Calculated properties

- barium antimonate (BaSb$_2$O$_6$) in P$\bar{3}$1m: derived from DFT (r²SCAN) band gap of the r2SCAN run from which G0W0 starts 3.79 eV
- Ag$_4$Se$_2$Te in C2/m: derived from DFT (r²SCAN) band gap of the r2SCAN run from which G0W0 starts 0.10 eV
- AlPS$_2$Se$_2$ in P222: derived from DFT (r²SCAN) band gap of the r2SCAN run from which G0W0 starts 2.02 eV
- sodium indate (NaInO$_2$) in R$\bar{3}$m: derived from DFT (r²SCAN) band gap of the r2SCAN run from which G0W0 starts 2.70 eV
- AgAlMg$_2$Te$_4$ in I$\bar{4}$2m: derived from DFT (r²SCAN) band gap of the r2SCAN run from which G0W0 starts 2.35 eV
- red lead (Pb$_3$O$_4$) in Pbam: derived from DFT (r²SCAN) band gap of the r2SCAN run from which G0W0 starts 1.35 eV
- B$_2$LuO$_6$Sc in R$\bar{3}$: derived from DFT (r²SCAN) band gap of the r2SCAN run from which G0W0 starts 5.03 eV
- KLiZrSe3 in Cmcm: derived from DFT (r²SCAN) band gap of the r2SCAN run from which G0W0 starts 1.23 eV